Simulation summary

Q: What does DD-r²SCAN give for interstitial F next to a substitutional N impurity at the O site in α-quartz silicon dioxide (total magnetic moment 0 μB for q = 0 and 1 μB for q = -1) (remark: a lower electronic state was found; such values missed their lab check)?
A: The relaxation energy in charge state 0, from the equilibrium geometry of charge state -1 is 4.03 eV.